DFT results

Formula & Symmetry & Case & Method & Remark & Result \\
\hline
the gas-phase dissociation FeO(OH)2 → Fe(OH)2 + O & - & - & r2SCAN-D4//ωB97X-D3(BJ) & not checked against measurements; the double hybrid and the other functionals disagree & bond dissociation energy (BDE) at 0 K 3.88 eV \\
Br atom transfer from adsorbed WBr4 to the Si-terminated (112) surface of tetragonal WSi2, leaving WBr3* & - & - & rev-vdW-DF2 & the saddle has no imaginary mode on a rigid slab; the saddle is mainly another motion than the bond's breaking; further bonds break past the saddle & W–Br distance in the transition state, breaking bond 2.88 Å; Q$_{ads}$^TS (Bader, net) -1.06 e; ZPE correction to the forward barrier -0.01 eV \\
(0001)-oriented α-Al$_2$O$_3$ with a hydroxylated surface, 15.3 bridge-bonded OH per nm² & - & reaction O-H* + O-Si(OEt)3* → (O)2Si(OEt)2* + EtOH (later ligand exchange; following O-H* + Si(OEt)4 → O-Si(OEt)3* + EtOH; the grafted Si is bonded to one O of the surface), 1.37 nm² cell & r2SCAN+rVV10 & - & R(H-O) in the transition-state geometry, new bond 1.75 Å; R(Si-O) in the transition-state geometry, new bond 1.79 Å; transition-state interatomic distance of the O–H bond broken in the reaction 0.99 Å; transition-state interatomic distance of the Si–O bond broken in the reaction 1.75 Å; lower bound on the TS imaginary frequency 704 1/cm \\
the gas-phase reaction PPh3 → PPh2 + Ph & - & - & CCSD(T)//PBE0-D3(BJ) & not checked against measurements & enthalpy of bond dissociation at 298 K 339.5 kJ mol⁻¹ \\
amorphous In-Ga-Zn oxide (In:Ga:Zn = 5:1:6) & - & O atom (bonded to 4 In; 2.71 Å from the defect) at an O vacancy holding one H (charge +1; as H on metal; the missing O was bonded to 3 In; nearest metals In at 2.1 Å, In at 2.3 Å, In at 2.6 Å, In at 2.9 Å and In at 3.3 Å) & r²SCAN & such values missed their lab check; a learned potential made the glass & nuclear quadrupole coupling constant C_Q of ¹⁷O 2.43 MHz; electric field gradient asymmetry parameter 0.39 \\
N_O in a-InGaZnO$_4$ & - & at an O site originally bonded to Ga at 1.85 Å, Zn at 2.05 Å, In at 2.16 Å, In at 2.55 Å & DD-PBE0 & a learned potential made the glass; not checked against measurements, and a related check on crystals missed; a single hole may be bound too weakly; one site in one model & effective two-electron correlation energy (U_eff) 0.10 eV \\
monoclinic zirconia & P2$_1$/c, #14 & Re-on-Zr substitution & r2SCAN with HSE06 band edges & spin-orbit coupling matters here, and is left out; less sure for a partly filled d or f shell; the host's gap may be too narrow & transition level ε(-/0) measured from the VBM 4.49 eV; transition level ε(-/0) measured down from the CBM 0.72 eV \\
gas-phase electron-impact dissociative ionization e + WHF$_4$ → WF$_4$⁺ + H + 2e & - & - & CCSD(T)//ωB97X-D3(BJ) & not checked against measurements & thermochemical onset at 0 K 11.36 eV \\
GaMe3 adsorbed on bare β-Ga2O3(010) & - & coverage 0.73 per nm², intact & HSE06-D3//r2SCAN+rVV10 & not checked against measurements; the surface is metastable, as it has a lower form; at best metastable, as a reacted form is lower in r2SCAN+rVV10 & adsorbate binding energy E$_b$ (more negative = stronger binding) -1.46 eV \\
rutile titanium dioxide & - & Ca-on-Ti substitution & HSE06 & a further charge may be stable & highest stable charge state 0.00 e; lower limit of the stable charge states -2 e \\
Si & Fd-3m & in biaxial tension in (100), equal strains in the plane, free along its normal & r²SCAN & - & out-of-plane strain at 0.8% biaxial strain -0.6 %; out-of-plane strain at 2% biaxial strain -1.5 %; out-of-plane strain at 4% biaxial strain -3.0 %; out-of-plane strain at 6% biaxial strain -4.5 %; out-of-plane strain at 8% biaxial strain -6.2 %; out-of-plane strain at 10% biaxial strain -8.1 % \\
2H-MoS$_2$ (space group P63/mmc) with P replacing 1% of the S atoms (3.7×10²⁰ cm⁻³) & - & bulk layered crystal, periodic array of neutral dopants, at the undoped r2SCAN+rVV10 lattice, no spin-orbit coupling & r2SCAN on r2SCAN+rVV10 geometries & not checked against measurements & VBM energy of the doped crystal relative to the pristine VBM, after alignment at the host cores 0.049 eV; spectral weight P$_{Km}$(k) of the valence band edge state 96 %; projection of the VBM state onto P 2.0 %; conduction-band shift ΔE$_c$ relative to the undoped crystal, aligned at the host cores 0.013 eV; spectral weight retained by the conduction band edge 99 %; P-projected weight of the conduction-band edge 0.1 % \\